Calculated properties

trigonal NiCuBi2 (P-3m1) | r2SCAN meta-GGA | optical absorption per unit volume of a small spherical particle in water between 400 and 700 nm: 13 μm²/μm³ | optical absorption per unit volume of a small spherical particle in water between 700 and 1350 nm: 3.0 μm²/μm³
tetragonal KPb2Cl6 (P42/mnm) | r²SCAN+rVV10 | optical absorption per unit volume of a small spherical particle in water between 400 and 700 nm: 5.7 μm²/μm³ | optical absorption per unit volume of a small spherical particle in water between 700 and 1350 nm: 3.6 μm²/μm³
Pd8Te2Se (C2/m) | r2SCAN meta-GGA | optical absorption per unit volume of a small spherical particle in water between 400 and 700 nm: 17 μm²/μm³ | optical absorption per unit volume of a small spherical particle in water between 700 and 1350 nm: 5.6 μm²/μm³
rhombohedral CoIr2Ga4 (R-3m) | r2SCAN meta-GGA | optical absorption per unit volume of a small spherical particle in water between 400 and 700 nm: 22 μm²/μm³ | optical absorption per unit volume of a small spherical particle in water between 700 and 1350 nm: 4.5 μm²/μm³
rhombohedral Mg3Ag2Al7 (R-3m) | r2SCAN meta-GGA | optical absorption per unit volume of a small spherical particle in water between 400 and 700 nm: 6.6 μm²/μm³ | optical absorption per unit volume of a small spherical particle in water between 700 and 1350 nm: 2.3 μm²/μm³
TaIr2Zn (Pmmm) | r2SCAN meta-GGA | optical absorption per unit volume of a small spherical particle in water between 400 and 700 nm: 10 μm²/μm³ | optical absorption per unit volume of a small spherical particle in water between 700 and 1350 nm: 5.0 μm²/μm³
monoclinic Y2Au2Ga3 (C2/m) | r2SCAN meta-GGA | optical absorption per unit volume of a small spherical particle in water between 400 and 700 nm: 17 μm²/μm³ | optical absorption per unit volume of a small spherical particle in water between 700 and 1350 nm: 5.2 μm²/μm³
tetragonal Hf2Ru5B2Sb (P4/mbm) | r2SCAN meta-GGA | optical absorption per unit volume of a small spherical particle in water between 400 and 700 nm: 7.5 μm²/μm³ | optical absorption per unit volume of a small spherical particle in water between 700 and 1350 nm: 3.0 μm²/μm³
tetragonal Ba5Zn3 (P4/mmm) | r²SCAN+rVV10 | optical absorption per unit volume of a small spherical particle in water between 400 and 700 nm: 38 μm²/μm³ | optical absorption per unit volume of a small spherical particle in water between 700 and 1350 nm: 7.6 μm²/μm³
monoclinic Sc6GeTe2Se3 (C2/m) | r2SCAN meta-GGA | optical absorption per unit volume of a small spherical particle in water between 400 and 700 nm: 17 μm²/μm³ | optical absorption per unit volume of a small spherical particle in water between 700 and 1350 nm: 14 μm²/μm³
tetragonal YCu2Sn2 (P4/nmm) | r2SCAN meta-GGA | optical absorption per unit volume of a small spherical particle in water between 400 and 700 nm: 14 μm²/μm³ | optical absorption per unit volume of a small spherical particle in water between 700 and 1350 nm: 6.4 μm²/μm³
La3Ni2In3 (P-62m) | r2SCAN meta-GGA | optical absorption per unit volume of a small spherical particle in water between 400 and 700 nm: 17 μm²/μm³ | optical absorption per unit volume of a small spherical particle in water between 700 and 1350 nm: 4.8 μm²/μm³